Calculated properties

non-crystalline InGaZnO₄ formed by cooling at 270 kelvin per picosecond, Ga atom (bonded to 4 O; 3.80 Å from the defect) at an O vacancy holding two H (charge +2; as one H on metal and a hydroxyl; the missing O was bonded to 2 In and 2 Ga; nearest metals Ga at 1.8 Å, In at 2.0 Å, Ga at 2.4 Å, In at 2.6 Å and In at 3.7 Å) by r²SCAN (remark: not checked against measurements; a learned potential made the glass; without the cell's charged background, about 0.2 eV higher per unit of positive charge; with the core hole its sign may differ) -> initial-state Ga 1s binding-energy shift (relative to its element's mean in the defect-free film) 0.07 eV, initial-state Ga 1s binding-energy shift (relative to the same atom without the defect) 0.12 eV